Within MACE-MPA-0 (machine-learned potential), a niobium atom occupying a titanium lattice site (site 1 of 3) in monoclinic Ti5Sn2 [C2/m] (1/20 substitution) is found to have a substitution energy of 0.21 eV.

Within GGA-PBEsol, a germanium atom occupying a silicon lattice site (5-fold site) in tetragonal SrCuSi3 [I4mm] (1/27 substitution) is found to have a substitution energy of 0.07 eV.

Within HSE06 hybrid DFT, a hafnium atom occupying a scandium lattice site (14-fold site) in rhombohedral Sc3Rh4Zn [R-3m] (1/12 substitution) is found to have a substitution energy of -0.04 eV.

An aluminum atom occupying a vanadium lattice site in hexagonal VB2 (1/8 substitution) was studied in HSE06 hybrid DFT (remark: doubtful: it includes the strain energy of another functional's geometry), where its substitution energy equals 2.81 eV.